First-principles data

Crystal, Space group, Theory, Remark, E_surf [J/m2]
(1-10) ZnHPO4·H2O surface, "P1, no. 1", r2SCAN+rVV10, may be polar, 0.8